1. CaIn2Te (I4/mmm), wavelength: 633, thickness: 10: PBEsol, for the best-conducting or the mean polarisation lowest plasmon energy ħω_p (highest-conductivity or averaged polarization) 12.37 eV
2. Hf2Se (P63/mmc): r²SCAN+rVV10, for the best-conducting or the mean polarisation lowest plasmon energy ħω_p (highest-conductivity or averaged polarization) 19.17 eV
3. YPdZn (Pnma): r²SCAN, for the best-conducting or the mean polarisation lowest plasmon energy ħω_p (highest-conductivity or averaged polarization) 12.60 eV
4. CaPb2Sn (P4/mmm): r²SCAN, for the best-conducting or the mean polarisation lowest plasmon energy ħω_p (highest-conductivity or averaged polarization) 12.85 eV